Calculated properties

HSE06 predicts that the (110) facet of Co3Ni2Si5 in P4/mmm (3.9 Å thick) (remark: doubtful) has a work function of 5.15 eV. HSE06 gives the (001) surface of Sc5Rh6Ga in Immm (20.0 Å film) a work function of 3.92 eV.